Computed values

Within r²SCAN+rVV10, the reaction O-SiHCl2* + OH → O-SiCl2(OH)* + H (ligand's substitution by a radical; following O-H* + SiHCl3 → O-SiHCl2* + HCl; the grafted Si is bonded to one O of the surface) on OH-terminated α-cristobalite SiO2(101) with 4.9 OH nm⁻² as single silanols (lateral cell size 1.63 nm²) is found to have a change in outward dipole moment per cell from the pre-reaction to the post-reaction surface (any gaseous product removed) of -0.27 e Å.